Formula & Space group & Theory & Result \\
\hline
orthorhombic CaY2AgAu2Al3 & Amm2, no. 38 & r2SCAN meta-GGA & unscreened intraband plasma energy 4.10 eV; smallest eigenvalue of the unscreened plasma frequency tensor 3.70 eV; position of the lowest plasmon resonance 13.11 eV; −ε1/ε2 at 633 nm 0.21; solar absorptivity of the opaque material 40 %; luminous transmittance of a 10 nm thick film 27 % \\
orthorhombic Pd8Sn2Sb & Immm, no. 71 & r2SCAN meta-GGA & unscreened intraband plasma energy 4.50 eV; smallest eigenvalue of the unscreened plasma frequency tensor 3.98 eV; −ε1/ε2 at 633 nm 0.43; solar absorptivity of the opaque material 36 %; luminous transmittance of a 10 nm thick film 29 %; spectral width of the indefinite-permittivity range 0.00 eV \\
tetragonal HfNi2Si3 & I4/mmm, no. 139 & r2SCAN meta-GGA & unscreened intraband plasma energy 3.78 eV; smallest eigenvalue of the unscreened plasma frequency tensor 2.39 eV; position of the lowest plasmon resonance 19.95 eV; solar absorptivity of the opaque material 47 %; luminous transmittance of a 10 nm thick film 21 %; spectral width of the indefinite-permittivity range 0.00 eV \\
Sr3CaAu6Sn4 & R-3m & r2SCAN meta-GGA & unscreened intraband plasma energy 3.35 eV; smallest eigenvalue of the unscreened plasma frequency tensor 2.51 eV; position of the lowest plasmon resonance 11.61 eV; −ε1/ε2 at 633 nm 0.15; solar absorptivity of the opaque material 40 %; luminous transmittance of a 10 nm thick film 27 % \\
InSn5 & Cmmm & r2SCAN meta-GGA & unscreened intraband plasma energy 9.63 eV; smallest eigenvalue of the unscreened plasma frequency tensor 9.52 eV; position of the lowest plasmon resonance 12.93 eV; −ε1/ε2 at 633 nm 1.3; solar absorptivity of the opaque material 12 %; luminous transmittance of a 10 nm thick film 10 % \\
tetragonal Pd7InP2 & I4/mmm, no. 139 & r2SCAN meta-GGA & unscreened intraband plasma energy 4.47 eV; smallest eigenvalue of the unscreened plasma frequency tensor 4.37 eV; position of the lowest plasmon resonance 16.07 eV; −ε1/ε2 at 633 nm 0.34; solar absorptivity of the opaque material 40 %; luminous transmittance of a 10 nm thick film 27 % \\
tetragonal Hf3Fe2Ru & P4/mmm, no. 123 & r2SCAN meta-GGA & unscreened intraband plasma energy 3.40 eV; smallest eigenvalue of the unscreened plasma frequency tensor 3.03 eV; position of the lowest plasmon resonance 13.06 eV; solar absorptivity of the opaque material 46 %; luminous transmittance of a 10 nm thick film 23 %; spectral width of the indefinite-permittivity range 0.00 eV \\
TiNbZn & P4/nmm & r2SCAN meta-GGA & unscreened intraband plasma energy 4.36 eV; smallest eigenvalue of the unscreened plasma frequency tensor 3.02 eV; position of the lowest plasmon resonance 11.67 eV; −ε1/ε2 at 633 nm 0.42; solar absorptivity of the opaque material 36 %; luminous transmittance of a 10 nm thick film 21 % \\
cubic EuMn7O12 & Im-3, no. 204 & r2SCAN+U & unscreened intraband plasma energy 2.20 eV; smallest eigenvalue of the unscreened plasma frequency tensor 2.13 eV; solar absorptivity of the opaque material 69 %; luminous transmittance of a 10 nm thick film 78 %; average interband ε₂ between 800 and 2500 nm 8.5 \\
tetragonal Rh5SnSi & P4/mmm, no. 123 & r2SCAN meta-GGA & unscreened intraband plasma energy 4.58 eV; smallest eigenvalue of the unscreened plasma frequency tensor 4.52 eV; position of the lowest plasmon resonance 17.29 eV; −ε1/ε2 at 633 nm 0.29; solar absorptivity of the opaque material 34 %; luminous transmittance of a 10 nm thick film 21 % \\
Sc12Cu6Ga & Im-3 & r2SCAN meta-GGA & unscreened intraband plasma energy 1.66 eV; position of the lowest plasmon resonance 13.13 eV; −ε1/ε2 at 633 nm 0.35; solar absorptivity of the opaque material 41 %; luminous transmittance of a 10 nm thick film 28 %; average interband ε₂ between 800 and 2500 nm 45 \\
monoclinic Mg5Pt3 & C2/m, no. 12 & r2SCAN meta-GGA & unscreened intraband plasma energy 4.60 eV; smallest eigenvalue of the unscreened plasma frequency tensor 4.42 eV; position of the lowest plasmon resonance 8.93 eV; −ε1/ε2 at 633 nm 0.90; solar absorptivity of the opaque material 30 %; luminous transmittance of a 10 nm thick film 35 % \\
orthorhombic MnFeAl2 & Pmmm, no. 47 & r2SCAN meta-GGA & unscreened intraband plasma energy 3.31 eV; smallest eigenvalue of the unscreened plasma frequency tensor 2.73 eV; position of the lowest plasmon resonance 18.00 eV; solar absorptivity of the opaque material 49 %; luminous transmittance of a 10 nm thick film 25 %; spectral width of the indefinite-permittivity range 0.00 eV \\
tetragonal PtCu2Au & P4/mmm, no. 123 & r2SCAN meta-GGA & unscreened intraband plasma energy 6.50 eV; smallest eigenvalue of the unscreened plasma frequency tensor 6.33 eV; −ε1/ε2 at 633 nm 0.56; solar absorptivity of the opaque material 34 %; luminous transmittance of a 10 nm thick film 26 %; spectral width of the indefinite-permittivity range 0.00 eV \\
monoclinic Pd8Bi2Te & C2/m, no. 12 & r2SCAN meta-GGA & unscreened intraband plasma energy 4.12 eV; smallest eigenvalue of the unscreened plasma frequency tensor 3.09 eV; −ε1/ε2 at 633 nm 0.25; solar absorptivity of the opaque material 39 %; luminous transmittance of a 10 nm thick film 26 %; spectral width of the indefinite-permittivity range 0.00 eV \\
rhombohedral MgIr2In4 & R-3m, no. 166 & r2SCAN meta-GGA & unscreened intraband plasma energy 4.85 eV; smallest eigenvalue of the unscreened plasma frequency tensor 3.85 eV; position of the lowest plasmon resonance 13.25 eV; −ε1/ε2 at 633 nm 0.51; solar absorptivity of the opaque material 36 %; luminous transmittance of a 10 nm thick film 29 % \\
tetragonal NbPd9Bi2 & P4/mmm, no. 123 & r2SCAN meta-GGA & unscreened intraband plasma energy 3.07 eV; smallest eigenvalue of the unscreened plasma frequency tensor 2.56 eV; −ε1/ε2 at 633 nm 0.12; solar absorptivity of the opaque material 38 %; luminous transmittance of a 10 nm thick film 16 %; spectral width of the indefinite-permittivity range 0.00 eV \\
monoclinic AuTa2Se6 & C2/m, no. 12 & r2SCAN+rVV10 & unscreened intraband plasma energy 2.02 eV; smallest eigenvalue of the unscreened plasma frequency tensor 0.66 eV; position of the lowest plasmon resonance 20.23 eV; solar absorptivity of the opaque material 63 %; luminous transmittance of a 10 nm thick film 37 %; spectral width of the indefinite-permittivity range 0.48 eV \\
tetragonal Y3Co2B2N3 & I4/mmm, no. 139 & r2SCAN meta-GGA & unscreened intraband plasma energy 2.47 eV; smallest eigenvalue of the unscreened plasma frequency tensor 1.94 eV; position of the lowest plasmon resonance 13.04 eV; solar absorptivity of the opaque material 59 %; luminous transmittance of a 10 nm thick film 41 %; spectral width of the indefinite-permittivity range 0.00 eV \\
β-Sn & - & r2SCAN meta-GGA & unscreened intraband plasma energy 9.06 eV; smallest eigenvalue of the unscreened plasma frequency tensor 8.52 eV; position of the lowest plasmon resonance 13.77 eV; −ε1/ε2 at 633 nm 1.2; solar absorptivity of the opaque material 17 %; luminous transmittance of a 10 nm thick film 12 % \\
Zr4PtCu & P4/mmm & r2SCAN meta-GGA & unscreened intraband plasma energy 3.70 eV; smallest eigenvalue of the unscreened plasma frequency tensor 2.85 eV; position of the lowest plasmon resonance 15.42 eV; −ε1/ε2 at 633 nm 0.02; solar absorptivity of the opaque material 38 %; luminous transmittance of a 10 nm thick film 17 % \\
rhombohedral SrRhPd2Ga4 & R-3m, no. 166 & r2SCAN meta-GGA & unscreened intraband plasma energy 4.74 eV; smallest eigenvalue of the unscreened plasma frequency tensor 2.57 eV; position of the lowest plasmon resonance 13.34 eV; −ε1/ε2 at 633 nm 0.11; solar absorptivity of the opaque material 43 %; luminous transmittance of a 10 nm thick film 36 % \\
orthorhombic Pd4SnSb3 & Imm2, no. 44 & r2SCAN meta-GGA & unscreened intraband plasma energy 5.85 eV; smallest eigenvalue of the unscreened plasma frequency tensor 5.39 eV; position of the lowest plasmon resonance 15.40 eV; −ε1/ε2 at 633 nm 0.81; solar absorptivity of the opaque material 30 %; luminous transmittance of a 10 nm thick film 29 % \\
RbAu4In2 & I4/mcm & r2SCAN meta-GGA & unscreened intraband plasma energy 4.86 eV; smallest eigenvalue of the unscreened plasma frequency tensor 3.92 eV; position of the lowest plasmon resonance 8.69 eV; −ε1/ε2 at 633 nm 0.28; solar absorptivity of the opaque material 33 %; luminous transmittance of a 10 nm thick film 35 % \\